{"compound": "C2H5 adsorbed on Ir(111)", "method": "rev-vdW-DF2", "net Bader charge on the adsorbate [e]": -0.06, "work function change on adsorption (one adsorbate per 1.03 nm²) [eV]": -0.39, "highest harmonic wavenumber of the adsorbate [cm-1]": 2985}
{"compound": "Mo(OH)Cl4 adsorbed on Mo(110)", "method": "r2SCAN+rVV10//rev-vdW-DF2", "remark": "the same calculation in rev-vdW-DF2 missed its lab check; some starts fell apart, so it may be short-lived", "formation energy (against Mo(s), HCl(g), H2O(g) and H2(g)) [eV]": -7.19}
{"compound": "1,3-cyclohexadiene molecule adsorbed on the (111) surface of nickel", "system": "chd: 1,3-cyclohexadiene", "method": "detailed balance with unit sticking on rev-vdW-DF2", "remark": "this method missed its lab check on binding energies", "log10 of the desorption rate constant in s⁻¹ (200 °C)": -1.3, "log10 of the desorption rate constant in s⁻¹ (300 °C)": 2.0, "log10 of the desorption rate constant in s⁻¹ (400 °C)": 4.3}
{"compound": "alpha-quartz SiO2", "space_group": "P3221", "system": "Ba on Si's site", "method": "HSE06", "remark": "the host's gap may be too narrow", "transition level above valence band (+1/-1) [eV]": 2.75, "transition level below conduction band (+1/-1) [eV]": 5.07}
{"compound": "ZnO (space group P63mc) doped with 2.6×10²¹ cm⁻³ La (6.25% of the Zn sublattice)", "system": "periodic array of neutral dopants, at the undoped r2SCAN lattice, no spin-orbit coupling", "method": "LAK on r2SCAN geometries", "remark": "not checked against measurements", "calculated band gap of the undoped host [eV]": 1.464}
{"compound": "gaseous Ni(C2Me2)(CO)3", "system": "name: (2-butyne)tricarbonylnickel", "method": "ωB97M-V//ωB97X-D3(BJ)", "Ni 3d share of the orbital emptied by vertical ionization [%]": 74, "C 2p share of the orbital emptied by vertical ionization [%]": 11, "C 2s share of the orbital emptied by vertical ionization [%]": 6, "root-mean-square radius of the orbital emptied by vertical ionization [Å]": 1.3}
{"compound": "octafluorocyclobutane adsorbed on bare Ge(100), with buckled dimers (p(2×2))", "system": "coverage 0.78 per nm², intact", "method": "r2SCAN+rVV10", "shortest nonbonded distance from adsorbate F to surface Ge [Å]": 3.28, "largest change in C-F bond length on adsorption [Å]": 0.013}
{"compound": "freestanding corundum-type Al2O3 (α phase, R-3c) nanosheet with (0001) faces and a thickness of 8 cation layers", "system": "indexed on a 4.8 × 4.8 × 13.0 Å cell, with 1 HF taken up on each face per 20 Å² cell", "method": "r2SCAN on r2SCAN+rVV10 geometries", "remark": "not checked against measurements; sensitive to the arrangement of H", "magnitude of the difference between its faces' vacuum levels [eV]": 0.00}
{"compound": "gaseous TiBr2", "system": "name: titanium dibromide", "method": "PBE0-D3(BJ)//ωB97X-D3(BJ)", "remark": "not checked against measurements; a ground state's spin is unsure", "adiabatic electron affinity [eV]": 1.49, "anion vertical detachment energy [eV]": 1.71}
{"compound": "BaPdSn3 intermetallic", "space_group": "I4mm", "system": "r2SCAN structure", "method": "LAK", "product ρλ of resistivity and mean free path (constant mean free path, along a) [×10⁻¹⁶ Ω m²]": 17.5, "product ρλ of resistivity and mean free path (constant mean free path, along c) [×10⁻¹⁶ Ω m²]": 26.4, "product ρλ of resistivity and mean free path (constant mean free path, from the conductivity's mean over directions) [×10⁻¹⁶ Ω m²]": 19.7}
{"compound": "P42/nmc tetragonal modification of Hf0.5Zr0.5O2", "system": "clamped to the polar phase's (011) plane at -1% biaxial strain, in its own lowest orientation, one quasi-random Hf16Zr16O64 cell", "method": "PBEsol", "remark": "not checked against measurements", "shortest edge of the pseudocubic cell [Å]": 5.044, "middle edge of the pseudocubic cell [Å]": 5.044, "longest edge of the pseudocubic cell [Å]": 5.190}
{"compound": "the gas-phase dissociative electron attachment e⁻ + GeClI → GeCl⁻ + I", "method": "PBE0-D3(BJ)//ωB97X-D3(BJ)", "remark": "not checked against measurements", "thermochemical threshold energy at 0 K [eV]": 1.50}
{"compound": "2-atom Cu cluster on bare β-Mo2N(001)", "system": "lowest form found, unreacted with the surface", "method": "PBEsol", "remark": "the same calculation in r2SCAN+rVV10 missed its lab check", "binding energy per atom against isolated adatoms (positive if bound) [eV]": -0.26, "energy to detach one atom as an isolated adatom [eV]": -0.52, "energy per atom relative to the bulk metal [eV]": 0.71, "binding energy per atom against free atoms (positive if bound) [eV]": 3.37}
{"compound": "a free-standing (011) film of 5 cation layers cut from polar orthorhombic (Pca21) ZrO2", "system": "polar axis c, bare", "method": "HSE06 on r2SCAN+rVV10 geometries", "remark": "not checked against measurements", "energy of the crystal that it was cut from relative to the bulk monoclinic (P21/c) phase [meV per cation]": 62.7}
{"compound": "hydroxylated monoclinic HfO2(-111), with 2.3 terminal OH and 2.3 bridging OH per nm²", "system": "reaction O-H* + SiH2(NEt2)2 → O-SiH2(NEt2)* + HNEt2 (first ligand exchange), 1.31 nm² cell", "method": "HSE06-D3(BJ)//r2SCAN+rVV10", "remark": "r2SCAN+rVV10 missed its lab check on barriers; a barrierless path may exist; a higher saddle may lie on the way; a lower path may exist; the reference surface relaxed to a lower form", "activation barrier (from the adsorbed state) [eV]": 0.22, "transition-state energy (relative to the separated reactants) [eV]": -1.30, "overall barrier (largest rise from any state to a later one, desorption included) [eV]": 1.12}
{"compound": "the reaction Ir(CH2CHCH2)(CO)3* → Ir(CH2CHCH2)(CO)2* + CO* on Al/Ir-terminated IrAl(110)", "method": "harmonic transition-state theory on RPBE//rev-vdW-DF2", "log10 of the forward rate constant in s⁻¹ (200 °C)": 8.0, "log10 of the forward rate constant in s⁻¹ (300 °C)": 8.9, "log10 of the forward rate constant in s⁻¹ (400 °C)": 9.4, "log10 of the backward rate constant in s⁻¹ (300 °C, per site at unit coverages)": -2.3, "log10 of the reaction probability per collision from the gas (300 °C)": 0.0}
{"compound": "interstitial O at the Si-terminated CoSi2(111)/Ta-terminated WC-type TaN(0001) coincidence interface", "system": "one solute atom per 0.86 nm², matched at 7:12 surface cells, rotated by 10.9°, TaN strained by -2.2% and -2.2%", "method": "r2SCAN", "remark": "not checked against measurements; an idealized interface, with no sites tried inside the TaN", "segregation energy from an interstitial site in bulk CoSi2 (negative if bound) (most stable site) [eV]": -1.56}
{"compound": "gas-phase dissociative ionization e⁻ + MoMeCl → MoMe + Cl⁺ + 2 e⁻", "method": "PBE0-D3(BJ)//ωB97X-D3(BJ)", "remark": "not checked against measurements", "thermochemical threshold energy at 0 K [eV]": 16.97}
{"compound": "gas-phase reaction AlMe2(acac) → AlMe2 + acac", "system": "acac: acetylacetonato", "method": "a collision-limit estimate on ωB97M(2)//PBE0-D3(BJ)", "remark": "not checked against measurements", "log10 of an upper bound on the high-pressure rate constant in s⁻¹ (200 °C)": -42.8, "log10 of an upper bound on the high-pressure rate constant in s⁻¹ (300 °C)": -31.7, "log10 of an upper bound on the high-pressure rate constant in s⁻¹ (400 °C)": -23.9}
{"compound": "bare W(110)", "system": "WCl5 adsorbed on a full inhibitor layer of (dimethylamino)trimethylsilane (bound by SiMe3(NMe2) → SiC5H14N* + ½ H2; 2.0 per nm²), 1.48 nm² cell, gas at 10 Pa", "method": "transition-state theory on r2SCAN+rVV10", "remark": "not checked against measurements; the inhibitors move aside, over an unknown barrier; with estimated vibrations", "log10 of the equilibrium fractional coverage by the intact molecule, ignoring reactions (400 °C)": 0.0}
{"compound": "amorphous InGaZnO4", "system": "O atom (bonded to 1 Ga and 3 Zn; 2.84 Å from the defect) at interstitial H (charge -1; as H on metal; nearest metals Ga at 1.6 Å, Zn at 1.8 Å, Zn at 2.9 Å, Zn at 3.2 Å and Zn at 3.3 Å)", "method": "LAK on r2SCAN geometries", "remark": "such values missed their lab check; a learned potential made the glass; the structure isn't a minimum in HSE06; usually not the lowest form at this charge", "quadrupole coupling C_Q of ¹⁷O [MHz]": -3.14}
{"compound": "reaction SiF* + H* → HF* + Si* on Si-terminated Mo3Si(110)", "method": "harmonic transition-state theory on rev-vdW-DF2", "remark": "this method missed its lab check on barriers", "log10 of the forward rate constant in s⁻¹ (200 °C, per site at unit coverages)": -4.2, "log10 of the forward rate constant in s⁻¹ (300 °C, per site at unit coverages)": -1.1, "log10 of the forward rate constant in s⁻¹ (400 °C, per site at unit coverages)": 1.1, "log10 of the backward rate constant in s⁻¹ (300 °C, per site at unit coverages)": 6.0}
{"compound": "Si at a Σ = 5 (001) twist boundary in fcc Rh", "system": "one solute atom per 0.72 nm²", "method": "r2SCAN", "remark": "this method missed its lab check", "segregation energy from a substitutional site in bulk Rh (negative if bound) (most stable site) [eV]": -0.56}
{"compound": "inward diffusion of Si at the Ta(110) surface", "system": "1.6 Si atoms/nm², from its most stable site on the surface to that 2.15 to 4.3 Å deep", "method": "rev-vdW-DF2 + harmonic transition-state theory", "remark": "not checked against measurements; the saddle leads to a state with a displaced host atom", "log10 of the rate constant in s⁻¹ (200 °C)": -33.3, "log10 of the rate constant in s⁻¹ (300 °C)": -25.3, "log10 of the rate constant in s⁻¹ (400 °C)": -19.7}